According to r2SCAN meta-GGA, trigonal Sc9Al3N2 (P-3m1) (at 4 GPa) has a mean atomic volume of 17.9 Å³ per atom.
At the HSE06 hybrid DFT level, rhombohedral MgSc2O (R-3m) shows a formation energy from the elements of -1.51 eV/atom.
At the SevenNet-l3i5 (machine-learned potential) level, tetragonal PtPd3Ni4 (I4/mmm) shows a lowest ω_opt(Γ) (< 0 if imaginary) of 95.87 cm^-1.
At the r2SCAN meta-GGA level, tetragonal NbCr4Al3 (P4/mmm) shows an elastic constant C13 of 81.39 GPa, an elastic constant C33 of 242.1 GPa, an elastic constant C44 of 113.8 GPa, a largest single-site spin moment (m_max) of 2.929 μB, a M_orb for the most magnetic atomic species of -0.009 μB and a ν (Hill average) of 0.209.
At the MACE-MPA-0 (machine-learned potential) level, orthorhombic CuCo5 (Cmmm) shows a G_VRH of 92.74 GPa, an E_VRH of 238.5 GPa, a ν (Hill average) of 0.286, a longitudinal sound velocity vl (polycrystalline) of 5.886 km s⁻¹, a S-wave velocity of the polycrystalline material of 3.223 km s⁻¹ and an elastic Debye temperature θD of 479.6 K.
At the DFT (PBEsol) level, orthorhombic Ge5Si4C (Imm2) shows a mean atomic volume of 18.9 Å³ per atom.
According to r2SCAN meta-GGA, In6AlPSb6 (Imm2) (on the lattice of Ga6AlPSb6) has an average nearest-neighbor distance of 2.569 Å and a mean distance between the indium site and the 4 closest atoms of 2.651 Å.
At the r2SCAN meta-GGA level, monoclinic Ba4SnGeBi4 (Cm) (+1.2% biaxial strain in the (010) plane) shows a longest Bi bond length in the first coordination shell of 2.991 Å and a strain component in the direction normal to (010) of -0.857 %.